Within r²SCAN, C substituting for Si at the (114)[1-10] symmetric tilt grain boundary in C11b WSi2 (substituting for Si 0.2 Å from the boundary plane, one solute atom per 0.82 nm²) (remark: not checked against measurements; the solute relaxes over 1 Å off that site) is found to have a segregation energy relative to a substitutional site in bulk WSi2 (negative = favorable segregation) of -2.15 eV.